Computed values

Task: estimate the PBEsol result for Y_Sn (site 1 of 2) in FeSn2 [Fmmm] (1 of 24 replaced).
Answer: substitution energy -0.82 eV

Task: estimate the HSE06 result for Zn17AgSe18 [R3m] (remark: doubtful: the moment doesn't fit the electron count, so bands are partly filled on this k-mesh).
Answer: theoretical widest gap near the Fermi level 2.104 eV, theoretical gap between filled and empty levels 0.000 eV and largest spin moment on one atom 0.093 μB

Q: What does PBEsol give for Cl_O (site 1 of 9) in GaAlO3 [Cm] (1 of 27 replaced)?
A: The substitution energy is 7.60 eV.

Q: What does r2SCAN+rVV10 give for CoNi3CuAl5 [P4mm]?
A: The density of states within about 0.4 eV of the Fermi level is 0.351 states/eV per atom, the spin polarisation near the Fermi level is 2.09 % and the largest spin moment on one atom is 0.800 μB.

Q: What does r2SCAN give for a neutral Hf vacancy (next to 12 Al, 1 Hf and 3 W) in Hf3WAl8 [Cm] (36-atom cell)?
A: The mean outward shift of the defect site's first shell of neighbours is 0.027 Å and the largest shift of a host atom is 0.189 Å.

Q: What does WC give for RbAlPH [P63mc]?
A: The electron effective mass is 0.42 electron masses.

Task: estimate the LDA result for a neutral Tl vacancy (next to 5 K, 1 Na and 6 Tl) in K8Na3Tl13 [R-3m] (24-atom cell) (remark: doubtful: the average over energy may be far from the value at the Fermi level itself, and can even change the other way).
Answer: density of states within about 0.4 eV of the Fermi level 0.426 states/eV per atom

Q: What does vdW-DF2 give for Cs2SnCl6 [P-3m1] (remark: doubtful: it includes the strain energy of another functional's geometry)?
A: The formation energy is -1.70 eV per atom.

Task: estimate the PBEsol result for Co6Al5CdSi3 [P31m] (widely separated impurity pair).
Answer: density of states within about 0.4 eV of the Fermi level 0.622 states/eV per atom

Q: What does MACE-MPA-0+D3(BJ) (machine-learned potential) give for K4Si2As3P [Cm]?
A: The shear modulus (Hill average) is 9.98 GPa, the Young's modulus (Hill average) is 27.18 GPa, the highest zone-centre vibration of the computed cell is 420.5 cm⁻¹, the energy of mixing from K2SiP2 and K2SiAs2 in the Ibam structure is 2.671 meV/atom, the Poisson's ratio (Hill average) is 0.362 and the longitudinal speed of sound in a polycrystal is 4.074 km/s.

Q: What does r2SCAN give for Pb substituting for Si in Nb3Si2 [P4/mbm] (1 in 12)?
A: The substitution energy is 3.46 eV.

Task: estimate the r2SCAN+D3(BJ) result for Ta_Hf in MgV2HfO6 [R3] (1 of 4 replaced) (remark: doubtful: it includes the strain energy of another functional's geometry).
Answer: substitution energy 1.96 eV

Q: What does r2SCAN give for I_S in ordered Cs2S0.5Se0.5 [R-3m] (1 of 4 replaced)?
A: The lattice constant a is 5.979 Å, the lattice constant c is 29.18 Å, the mean distance from the doped site to its 8 nearest neighbours is 3.956 Å and the change in volume per atom is 5.198 %.

Q: What does r2SCAN give for InGaSb2 [R3m]?
A: The lattice constant a is 4.486 Å and the lattice constant c is 44.11 Å.

Q: What does r2SCAN+D3(BJ) give for Sb substituting for S (site 3 of 3) in Ag2SiS3 [P21/c] (1 in 12)?
A: The net spin moment of the cell is 1 μB and the largest spin moment on one atom is 0.209 μB.

Task: estimate the r2SCAN result for N_O (site 4 of 4) in BaRuO4 [P21/c] (1 of 16 replaced).
Answer: net spin moment of the cell 7 μB and largest spin moment on one atom 0.916 μB

Task: estimate the rVV10 result for I_S (next to 1 Mo and 2 Nb) in NbMo2ReS8 [Pmm2] (1 of 16 replaced).
Answer: substitution energy 0.80 eV

Task: estimate the MS1 result for CaMg5Se6 [P31m].
Answer: electron effective mass 0.24 electron masses

Task: estimate the HSE06 result for Al_W (q = 0) (site 3 of 4) in NbW4AlN6 [P3m1] (48-atom supercell).
Answer: density of states within about 0.4 eV of the Fermi level 0.412 states/eV per atom

Task: estimate the MS-PBEl result for Pb_Sb (site 3 of 3) in Pt2SnSb3 [Pm] (x_Pb = 16.7%).
Answer: density of states within about 0.4 eV of the Fermi level 0.308 states/eV per atom

Task: estimate the HSE06 result for the (101) surface of Ba2LaRh [P4/nmm] (8.0 Å film).
Answer: work function 2.37 eV

Task: estimate the HISS result for a two-dimensional structure of ScTeI [Pmmn] (1-layer slab) (remark: doubtful).
Answer: electron effective mass 0.45 electron masses

Q: What does MGGAC give for the (10-11) surface of PtAg2 [P-3m1] (4.6 Å film)?
A: The work function is 4.87 eV.

Q: What does HSE06 give for K3RbGe2I8 [Amm2] (remark: doubtful: the cell and its end members may not have kept one structure)?
A: The energy of mixing from Rb2GeI4 and K2GeI4 in the I4/mmm structure is 0.542 meV/atom.